DFT results

CrFeSeTe [P3m1]
functional: MACE-MPA-0 (machine-learned potential)
lowest optical phonon at the zone centre (negative if imaginary): 94.50 cm⁻¹

Na2AlGaSi4O12 [C2]
functional: PBE
energy of mixing from NaAlSi2O6 and NaGaSi2O6 in the C2/c structure: 0.327 meV/atom